Simulation summary

r2SCAN+rVV10 predicts that Th3Sb4 (space group I-43d) has a net spin moment of 0.0 μB per atom.

r2SCAN0 predicts that Ba16Zr7MoO32 (space group No. 123) (remark: the magnetic order is undecided) has a net spin moment of 0.0 μB per atom.

r2SCAN+rVV10 predicts that NaLuTe2 (space group No. 166) has a net spin moment of 0.0 μB per atom.

HSEsol predicts that Cs7YbHg4Ge4Te16 (space group No. 1) has a net spin moment of 0.0 μB per atom.

r2SCAN meta-GGA gives ScNi3As2 (space group No. 12) a net spin moment of 0.0 μB per atom.

r2SCAN meta-GGA predicts that Sc6MgRu5 (space group No. 71) has a net spin moment of 0.0 μB per atom.

r2SCAN meta-GGA gives CrB-type YGe (space group Cmcm) a net spin moment of 0.0 μB per atom.

HSE06 hybrid DFT predicts that CuZn3InS5 (space group No. 20) has a net spin moment of 0.0 μB per atom.

HSE06 hybrid DFT predicts that scheelite NaReO4 has a net spin moment of 0.0 μB per atom.

HSEsol gives Tl7AgTi8W8O40F8 (space group No. 8) a net spin moment of 0.0 μB per atom.

r2SCAN meta-GGA predicts that SrCu4In2 (space group I4/mcm) has a net spin moment of 0.0 μB per atom.

r2SCAN+U predicts that KCuO (space group No. 139) has a net spin moment of 0.0 μB per atom.

r2SCAN meta-GGA predicts that Sc2BiTe (space group No. 194) has a net spin moment of 0.0 μB per atom.

HSE06 hybrid DFT gives Al4SiC4 (space group No. 62) a net spin moment of 0.0 μB per atom.

r2SCANh gives Ag3PSe4 (space group No. 31) a net spin moment of 0.0 μB per atom.

r2SCAN meta-GGA gives Cs2UO4 (space group No. 139) a net spin moment of 0.0 μB per atom.